Simulation summary

## S substituting for Ni at the Σ5 (310)[001] symmetric tilt grain boundary in fluorite NiSi2, substituting for Ni 2.0 Å from the boundary plane, one solute atom per 0.92 nm²
r2SCAN results
remark: not checked against measurements; the solute relaxes over 1 Å off that site
segregation energy from a substitutional site in bulk NiSi2 (negative if bound): -0.68 eV